Computed values

formula	symmetry	case	functional	remark	result
CaMgZn₂O₂S₂	P3m1, no. 156	1 + 1 superlattice	SevenNet-0 (machine-learned potential)	-	elastic Debye temperature 398.7 K
Ag₂ScInS₄	I4̄, no. 82	1 + 1 superlattice	HSE06	-	mean electron mass 0.37 electron masses
In8TeSeS2	Pmm2	1 + 1 superlattice	HSE12s	-	volume 27 Å³ per atom
Ba₂BiSbO₆	Cm, no. 8	2 + 2 superlattice	MVS	-	mean electron mass 0.28 electron masses
PbZnSeTe	-	freestanding sheet, two layers, turned 180°, Se over a hollow	vdW-DF3-opt1	doubtful	electron affinity 4.5 eV
NbWS₄	R3̄m, no. 166	2 + 2 superlattice	rev-vdW-DF2	-	volume 19 Å³ per atom
Cd₃MgSe₂S₂	R3m, no. 160	2 + 2 superlattice	r²SCAN	-	mean electron mass 0.15 electron masses
La₄Se₃S₃	Pm, no. 6	1 + 1 superlattice	TPSSh	-	median energy of the optical transitions 5.471 eV
Ti₂SeS	P6̄m2, no. 187	1 + 1 superlattice	PBEsol	-	volume 15 Å³ per atom
Hf₂Zr₂CN₂	I4̄m2, no. 119	1 + 1 superlattice	r²SCAN	-	volume 14 Å³ per atom
MoTeSeF	P2/m	1 + 1 superlattice	PBEsol	doubtful: the cells may differ in a second way, such as a distortion that only some of them made, so their differences needn't come from the stated change	energy of formation -0.7 eV per atom
Hf₂Zr₂S₇Te	Cm, no. 8	-	r2SCAN+D3(BJ)	-	density of states within about 0.4 eV of the Fermi level 0.141 states/eV per atom
Zr₂CuRh	Cmmm, no. 65	2 + 2 superlattice	PBEsol	-	energy of formation -0.5 eV per atom
HfNiAuSi₂	I4̄m2, no. 119	-	vdW-DF	-	computed band gap 0.0 eV
CoGe₂	I4/mcm, no. 140	-	PBEsol	-	density of states within about 0.4 eV of the Fermi level 0.455 states/eV per atom
RhPt2Al2	Cmmm	-	PBEsol+DMFT	-	largest lasting moment of a d shell in the paramagnet 0.038 μB; largest instantaneous moment of a d shell 1.117 μB; mass enhancement of the quasiparticles 1.017
RuPtCoNi2Al3	R3m	1 + 1 superlattice	MACE-MPA-0 (machine-learned potential)	-	energy of formation -0.5 eV per atom
Li₂TiCrSe₄	P2/m, no. 10	-	PBEsol	-	density of states within about 0.4 eV of the Fermi level 0.470 states/eV per atom; spin polarisation near the Fermi level 48.71 %; largest spin moment on one atom 2.873 μB
CrRuFeGa	F4̄3m, no. 216	-	r²SCAN	-	density of states within about 0.4 eV of the Fermi level 0.967 states/eV per atom; spin polarisation near the Fermi level -9.69 %; largest spin moment on one atom 2.384 μB
Ti₂Pt₃	Cmcm, no. 63	-	r²SCAN	-	volume 16 Å³ per atom
HfPd₃	Pm3̄m, no. 221	-	r²SCAN	-	density 13.10 g/cm³; mean distance to the nearest neighbour 2.815 Å; lattice constant a 3.981 Å; mean distance from Hf to its 12 nearest neighbours 2.815 Å
Cr3Sn	P63/mmc	-	SCAN	-	density of states within about 0.4 eV of the Fermi level 0.892 states/eV per atom
TaCoCu2	Pmmn	-	PBEsol	-	density of states within about 0.4 eV of the Fermi level 0.511 states/eV per atom
AgCuGa₂Se₂Te₂	C2, no. 5	-	r²SCAN	-	energy of formation -0.4 eV per atom